Calculated properties

Within DD-RSH-CAM, barium replacing zinc (Ba_Zn) in zinc orthostannate (space group P4₁22) (Wyckoff 4c, CN = 4 (O), d_avg = 1.99 Å) is found to have a ZPL (e⁻ capture at q = +1) of 3.57 eV, a reorganization energy for electron capture by the q = +1 defect of 1.04 eV, a ⟨ħω⟩ (e⁻ capture, initial q = +1) of 58 meV, a lower bound to the Huang-Rhys S factor for electron capture at a centre in charge state +1 of 17.9, a classical electron capture barrier ΔEb (initial charge +1) of 1.54 eV and an emission peak energy for radiative electron capture in charge state +1 of 2.53 eV.
Br at a vacancy trap on the N sublattice of hafnium mononitride (space group Fm3̄m) (6 Hf and 12 N around the bromine atom) was studied in DFT-r2SCAN (remark: rough, from a coarse k-mesh), where its defect relaxation volume equals 16.1 Å3.
Within r2SCAN on HSE06 geometries, the vacancy–tungsten complex (Vac_O–W_Hf) in HZO (space group Pc) (polar orthorhombic phase, Hf and Zr in alternate (001) planes, charge +3, spin 1/2, on the O site with 2 Hf and 2 Zr at a mean 2.19 Å, about C1 symmetry, nucleus: O with 1 W at 1.95 Å, 2 Zr at 2.12 to 2.32 Å and 1 Hf at 2.64 Å, 1.95 Å from the atom with the most spin) is found to have a ¹⁷O quadrupole coupling constant of 2.08 MHz and an atomic spin population (Voronoi partitioning) of 0.055 electrons.
Within DFT-HSE06, the silicon–nitrogen complex (Si_Hf–N_O) in hafnium dioxide (space group Pca2₁) (charge 0, spin 1/2, on the O site with 3 Hf at a mean 2.10 Å, about C1 symmetry, nucleus: O with 4 Hf at 2.11 to 2.27 Å, 2.88 Å from the atom with the most spin) (remark: this charge is never the stable one; the electron may be partly the host's own) is found to have a p-projected spin magnetization within the atom's PAW sphere of 0.013 electrons.
the aqueous acid–base equilibrium [Ti(C₆H₄O₂)₂(H₂O)₂] ⇌ H⁺ + [Ti(C₆H₄O₂)₂(OH)(H₂O)]⁻ (ligand, in any protonation state: catecholate) was studied in PBE0-D3(BJ)/SMD//B3LYP-D4 with 12 explicit outer waters (remark: the same calculation in ωB97M-V/SMD missed its lab check; the method's mean absolute error on like measurements is 2.2 log units), where its pKa (25 °C) equals 1.2.
Within r2SCAN+rVV10, the reaction Si-O + HBr → Si-Br + H-O of one molecule with one Si-O bond in a-SiO₂ (1 OH per 6 Si, Si₃₆O₇₅H₆ supercell) (one 1.61-Å bond, selected as giving a low product energy, whose attacked Si carries 4 O and whose leaving O carries 2 Si set at 141° to the bond, before the molecule is present) (remark: the glass is a bond-switching model) is found to have a net atomic charge on the attacked Si (Bader) of 3.27 e and a Bader charge q(O) of the leaving atom of -1.64 e.
Within ωB97M-V/SMD//B3LYP-D4, Sn–O bond cleavage in Sn(OH)₃-OSn(OH)₃ (a cluster model of SnO₂) by H₃PO₄ in aqueous solution (2 added explicit waters, c(etchant) = 1 mol/L, via initial addition of the new group to the metal) (remark: this method missed its lab check; no saddle was found, so a constrained structure stands in for it; includes the metal's uptake of water; the metal may hold too few waters; forms with a further bridge, which can be much lower, were left out) is found to have a relative free energy of TS2 at 25 °C (Sn-O bond formation, separated reactants taken as zero) of -97.0 kJ mol⁻¹ and a Gibbs energy ΔG of the Sn–O bond-breaking transition state TS3 at 25 °C referenced to infinitely separated reactants of -65.8 kJ mol⁻¹.
Within DFT-r2SCAN, an O atom (bonded to 2 Ga and 1 Zn at 1.81 to 2.03 Å) in amorphous oxide of Ga and Zn in the atomic ratio 2:1 (undefected host, quenched structure no. 4) (remark: such values missed their lab check; a learned potential made the glass) is found to have an oxygen-17 quadrupolar coupling C_Q of 4.94 MHz and a quadrupolar asymmetry parameter ηQ of 0.63.
RuCp2 adsorbed on fluorinated bixbyite In2O3(111), with 10.1 F per nm² (molecularly adsorbed at 0.56 per nm²) was studied in r2SCAN+rVV10 (remark: the gap nearly closes, so it's sensitive to the cell and method; one of several forms of this termination), where its Q_Bader(adsorbate), net equals 0.19 e and its E_vac(after adsorption) − E_vac(before adsorption) equals -0.82 eV.
the insertion reaction WBr₅ + SiF₂ → W(SiBrF₂)Br₄ in the gas phase was studied in ωB97X-D3(BJ) (remark: an atom bridges the metal and another atom in the product), where its entropy of reaction at 298 K and 1 bar equals -180.6 J/(mol K) and its ΣZPE(products) − ΣZPE(reactants) equals 7.9 kJ mol⁻¹.
Within DFT-r2SCAN, the (111) facet of CuZn (space group Pm3̄m) (16.9 Å slab model cleaved between layers separated by 0.84 Å to expose zinc and copper on opposite faces, atomic positions optimized in the 1×1 cell) (remark: may depend on the slab's thickness) is found to have a vacuum work function (on the side cut with Zn outermost) of 4.08 eV and a vacuum work function (on the side cut with Cu outermost) of 4.22 eV.
Within DD-RSH-CAM, cadmium replacing aluminum (Cd_Al) in Al₄Sb₃As (space group P4̄3m) (ordered alloy) (remark: spin-orbit coupling matters here, and is left out; not converged with the cell's size; this method missed its lab check) is found to have a trap level Et − Ev (0/-1) of 0.11 eV and a trap depth Ec − Et (0/-1) of 1.36 eV.
The gallium–boron complex (Ga_Si–B_Si) in silicon (total magnetization (μB): 0 for q = 0, 1 for q = -1) was studied in HISS (remark: the spin is unsure; such values missed their lab check), where its photoluminescence linewidth at 0 K for recombination of a conduction-band electron with the defect in charge state 0 equals 0.15 eV.
Zn_Ga at the Sb core of the 30° Shockley partial dislocation in gallium antimonide (space group F4̄3m) (Burgers vector 1/6⟨112⟩, line along ⟨110⟩, glide plane (111), core structure: glide set, with its core atoms paired along the line, one defect per 17.3 Å of line) was studied in dielectric-dependent r2SCAN hybrid on r2SCAN geometries (remark: the same calculation in r2SCAN missed its lab check in Si; includes the potential of a charged line, which depends on the cell; an electronic state is unsure), where its defect–dislocation binding energy for q = -1, positive for attraction equals 0.28 eV.
the vapor-phase conversion of Ir(CH₂CHCH₂)(CO)₃ and Zn(C₂H₅)₂ into Ir(C₂H₅)(CO)₃ and Zn(CH₂CHCH₂)(C₂H₅) by exchange of ligands was studied in r2SCAN-D4//ωB97X-D3(BJ) (remark: not checked against measurements), where its enthalpy change from reactants to products at 298 K equals 50.8 kJ mol⁻¹.
Within DFT-r2SCAN, Mn_Ir substitutional defect at the coincidence-site interface of IrAl(110) and Ta-terminated WC-structured TaN(0001) (substitutional at the most loosely packed Ir site, 1.14 nm² per solute, 9:16 supercell matching, rotation 5.9°, in-plane strain in TaN of -0.4% and -4.2%) (remark: not checked against measurements; an idealized interface, with no sites tried inside the TaN) is found to have an impurity segregation energy with respect to a substitutional lattice site in bulk IrAl (negative if bound) of 0.54 eV.
Within r2SCAN+rVV10 on rescaled r2SCAN geometries, Ar migration by the interstitial mechanism in Pt (space group Fm-3m) (at rest Ar takes a site of Pt and pushes that atom out) (remark: not checked against measurements; run without spin, though r2SCAN would give the crystal moments; the small cell strains the interstitial, raising its energy; the small cell strains the saddle, raising its energy; the barrier differs much at the rougher settings that chose the path; reaching this path from the most stable site may cost more) is found to have a migration energy for three-dimensional diffusion excluding zero-point energy of 0.72 eV and a migration energy Em for three-dimensional diffusion including r2SCAN ZPE of 0.71 eV.
Within r2SCAN+rVV10, monolayer NbOCl₂ (NbOI₂ type) (ε_chain = -2%, other axis fixed, relaxed from a polar start) (remark: this method missed its lab check; it has no polar well) is found to have a polar displacement of the metal sublattice along the M–O chain axis of 0.000 Å.
An O atom (bonded to 3 Ga at 1.82 to 1.89 Å) (the higher in coupling of 2 such) in amorphous oxide of In and Ga in the atomic ratio 1:5 (undefected host, quenched structure no. 8) was studied in HSE06 on r2SCAN geometries (remark: such values missed their lab check; a learned potential made the glass), where its oxygen-17 quadrupolar coupling C_Q equals 6.27 MHz.
Within DFT-r2SCAN, interstitial H near the interface of HfO2 on Ga-terminated GaAs(001) (2.5 Å into the GaAs from interface 2, the lower cation-terminated (001) face of GaAs against HfO2, bonded to 1 As at charge +1, bonded to 1 Ga at charge -1) (remark: one site in one model; a metastable level in HSE06; the same calculation in HSE06 missed its lab check) is found to have a thermodynamic charge transition level ε(0/-1) referenced to the GaAs valence band maximum of 0.11 eV.
H₂* + Cl* → HCl* + H* on CoSi(100) (Co/Si termination, precovered with 8.5 Cl per nm²) (surface cell area 1.17 nm²) was studied in RPBE//rev-vdW-DF2 (remark: the surface itself rearranges; the barrier may be too high, as the path starts above the reactants' lowest state), where its activation barrier for the back reaction starting from separately adsorbed products equals 1.89 eV.
A Si atom (bonded to N and 3 C) of intact adsorbed SiMe3(NMe2) on amorphous Ta₂O₅ surface at a coverage of 4.7 OH per nm² (adsorbate coverage of 0.79 per nm²) was studied in r2SCAN on r2SCAN+rVV10 geometries (remark: one small patch, and a learned potential made the glass; the surface is metastable, as it has a lower form; at best metastable, as a reacted form is lower), where its ground-state Bader charge of Si equals 2.83 e, its Si Bader charge (core-hole state, incl. hole charge) equals 2.05 e and its ΔN_Bader of the adsorbate (core-hole state minus ground state, overestimates charge transfer) equals 0.11.
Within DFT-PBEsol, Al-for-Ni substitution at the (111) twin interface in MnP-type NiSi (1 solute atom per 1.14 nm²) (remark: not checked against measurements; the cut leaves faces that lie above the crystal's plain ones) is found to have a change in Griffith work of interfacial separation per solute atom (Rice-Wang, negative if embrittling), solute kept at the site where cleavage finds it of -0.49 eV.
the gas-phase reaction Al(C₂H₅)(CH₃O)₂ + CH₃OH → Al(CH₃O)₃ + C₂H₆ was studied in transition-state theory with Eckart tunneling on ωB97M-V//ωB97X-D3(BJ) (remark: this method missed its lab check on rates; overstated, as the saddle lies below the reactants), where its decadic logarithm of the fraction of reactive collisions in the infinite-pressure limit at 100 °C equals -4.0, its decadic logarithm of the fraction of reactive collisions in the infinite-pressure limit at 200 °C equals -4.3, its decadic logarithm of the fraction of reactive collisions in the infinite-pressure limit at 300 °C equals -4.5 and its decadic logarithm of the fraction of reactive collisions in the infinite-pressure limit at 400 °C equals -4.6.